Computed values

Q: What does HSE06 on r2SCAN geometries give for an O atom (neighbours Ga at 1.84 Å (which has 4 O), Zn at 1.89 Å (2 O), Zn at 1.98 Å (4 O); 3.25 Å from the defect) at an O vacancy holding one H (charge +1; as H on metal; the missing O was bonded to 1 Ga and 2 Zn; nearest metals Zn at 1.8 Å, Zn at 2.6 Å, Ga at 3.5 Å, Zn at 3.6 Å and Zn at 3.6 Å) in a-InGaZnO₄ (remark: such values missed their lab check; a learned potential made the glass; includes a lasting rearrangement of the glass)?
A: The C_Q (e²qQ/h) of ¹⁷O is 3.83 MHz and the quadrupolar asymmetry parameter η_Q is 0.65.

Q: What does HSE06 on r2SCAN geometries give for an O atom (bonded to 2 In and 1 Ga; 3.55 Å from the defect) at an O vacancy (charge +2; the missing O was bonded to 2 In and 1 Ga; nearest metals In at 2.1 Å, In at 2.2 Å, Ga at 2.2 Å, In at 3.2 Å and In at 3.9 Å) in amorphous multicomponent oxide with In, Ga and Zn cations in a mole ratio of 4:1:1 (remark: such values missed their lab check; a learned potential made the glass)?
A: The C_Q (e²qQ/h) of ¹⁷O is 5.06 MHz.

Q: What does LAK on r2SCAN geometries give for an O atom (bonded to 3 In and 1 Zn; 3.39 Å from the defect) at interstitial H (charge +1; as a hydroxyl; nearest metals Ga at 2.3 Å, Zn at 2.5 Å, In at 2.7 Å, Ga at 2.7 Å and Zn at 2.8 Å) in amorphous multicomponent oxide with In, Ga and Zn cations in a mole ratio of 2:1:1 (remark: such values missed their lab check; a learned potential made the glass)?
A: The C_Q (e²qQ/h) of ¹⁷O is -1.25 MHz.

Q: What does r2SCAN with semicore states give for an O atom (bonded to 1 In and 2 Ga at 1.84 to 2.12 Å) in amorphous multicomponent oxide with In, Ga and Zn cations in a mole ratio of 1:3:2 (defect-free quenched configuration #3) (remark: such values missed their lab check; a learned potential made the glass)?
A: The C_Q (e²qQ/h) of ¹⁷O is 5.68 MHz.

Task: estimate the HSE06 on r2SCAN geometries result for an O atom (bonded to 2 In and 1 Ga; 3.50 Å from the defect) at interstitial H (charge +1; as a hydroxyl; nearest metals In at 2.7 Å, Ga at 2.9 Å, In at 2.9 Å, Ga at 3.2 Å and Ga at 3.3 Å) in amorphous multicomponent oxide with In, Ga and Zn cations in a mole ratio of 1:2:1 (remark: such values missed their lab check; a learned potential made the glass; includes a lasting rearrangement of the glass).
Answer: C_Q (e²qQ/h) of ¹⁷O -4.43 MHz

Q: What does r2SCAN with semicore states give for an O atom (bonded to 1 In and 3 Zn at 1.90 to 2.09 Å) in amorphous In-Zn oxide (In:Zn = 1:1) (defect-free, quenched sample 2) (remark: such values missed their lab check; a learned potential made the glass)?
A: The C_Q (e²qQ/h) of ¹⁷O is -2.15 MHz.

Task: estimate the DFT-r2SCAN result for an O atom (bonded to 3 Ga; to 4 Ga without the defect; 2.13 Å from the defect) at an O vacancy holding one H (charge +1; as H on metal; the missing O was bonded to 3 Ga; nearest metals Ga at 1.9 Å, Ga at 2.2 Å, Ga at 2.3 Å, Ga at 3.3 Å and Ga at 3.7 Å) in a-Ga₂O₃ (remark: such values missed their lab check; a learned potential made the glass).
Answer: C_Q (e²qQ/h) of ¹⁷O 5.74 MHz and quadrupolar asymmetry parameter η_Q 0.22

Task: estimate the HSE06 on r2SCAN geometries result for an O atom (bonded to 4 In; 3.55 Å from the defect) at interstitial H (charge +1; as a hydroxyl; nearest metals Zn at 2.1 Å, Zn at 2.4 Å, In at 2.6 Å, In at 2.7 Å and Zn at 2.7 Å) in a-InZnO (In:Zn = 1:3) (remark: such values missed their lab check; a learned potential made the glass; includes a lasting rearrangement of the glass).
Answer: C_Q (e²qQ/h) of ¹⁷O -2.34 MHz